With r2SCAN+SOC, we obtain for ordered YIn1.5Al1.5 (space group Pmmm) a density of states within about 0.2 eV of the Fermi level of 0.409 states/eV per atom. Calculations on RaAu2Cl6 (space group Immm) with r2SCAN yield a density of states within about 0.2 eV of the Fermi level of 0.131 states/eV per atom. Calculations on TaVN2 (space group Pmma) with HSE06 yield a density of states within about 0.2 eV of the Fermi level of 0.211 states/eV per atom. Calculations on CoPdNi2 (space group R3m) (+2.4% biaxial strain in the (0001) plane) with LDA yield a density of states within about 0.2 eV of the Fermi level of 1.375 states/eV per atom, a mean Fermi velocity of 2.496 10⁵ m/s, a spin polarisation near the Fermi level of -71.41 % and a largest spin moment on one atom of 1.764 μB. With HSE06, we obtain for La2Ag2O5 (space group C2/m) (-1.5% biaxial strain in the (100) plane) a density of states within about 0.2 eV of the Fermi level of 0.195 states/eV per atom and a mean in-plane stress, positive in tension of -3.307 GPa. Calculations on Hf2Ti2CN3 (space group Pmmm) with rev-vdW-DF2 yield a density of states within about 0.2 eV of the Fermi level of 0.349 states/eV per atom. With BEEF-vdW, we obtain for ScZrSnC (space group P-6m2) a density of states within about 0.2 eV of the Fermi level of 0.344 states/eV per atom. With MS2, we obtain for ScRhAu2 (space group I4/mmm) a density of states within about 0.2 eV of the Fermi level of 0.388 states/eV per atom and a mean Fermi velocity of 3.640 10⁵ m/s. Calculations on CrGa2S4 (space group P-3m1) (-0.75% biaxial strain in the (0001) plane) with rVV10 yield a density of states within about 0.2 eV of the Fermi level of 0.581 states/eV per atom, a spin polarisation near the Fermi level of 46.29 %, a largest spin moment on one atom of 3.079 μB, an energy relative to the unstrained cell of 0.764 meV/atom and a mean in-plane stress, positive in tension of -0.740 GPa. Calculations on YScCSe (space group P-3m1) with PBEsol yield a density of states within about 0.2 eV of the Fermi level of 0.093 states/eV per atom, a shear modulus (Hill average) of 77.05 GPa, a Young's modulus (Hill average) of 188.4 GPa, an elastic constant C11 of 206.3 GPa, an elastic constant C12 of 63.74 GPa and an elastic constant C13 of 62.24 GPa. Calculations on CdLa3Y2 (space group P4/mmm) with LDA yield a density of states within about 0.2 eV of the Fermi level of 1.399 states/eV per atom. With HSE06, we obtain for A15 niobium-germanium (space group Pm-3n) (+3% uniaxial strain along [001]) a density of states within about 0.2 eV of the Fermi level of 0.813 states/eV per atom. Calculations on YNiAuZn (space group R3m) with r2SCAN yield a density of states within about 0.2 eV of the Fermi level of 0.547 states/eV per atom and a mean Fermi velocity of 5.491 10⁵ m/s. Calculations on MgYAuAg (space group F-43m) with r2SCAN yield a density of states within about 0.2 eV of the Fermi level of 0.580 states/eV per atom, a mean Fermi velocity of 6.358 10⁵ m/s, a shear modulus (Hill average) of 18.30 GPa, a Young's modulus (Hill average) of 51.12 GPa, an elastic constant C11 of 108.4 GPa and an elastic constant C12 of 69.95 GPa. With HSEsol, we obtain for FePt2Ni (space group P4/mmm) (-0.75% uniaxial strain along [001]) a density of states within about 0.2 eV of the Fermi level of 0.287 states/eV per atom, a spin polarisation near the Fermi level of -43.90 %, a largest spin moment on one atom of 3.731 μB, an energy relative to the unstrained cell of 0.566 meV/atom and a uniaxial stress, positive in tension of -1.605 GPa. With r2SCAN, we obtain for CuAl2-type In2Cu (space group I4/mcm) (+1.5% shear strain between [001] and [100]) a density of states within about 0.2 eV of the Fermi level of 0.366 states/eV per atom, an energy relative to the unstrained cell of 0.150 meV/atom and a shear stress of 0.233 GPa.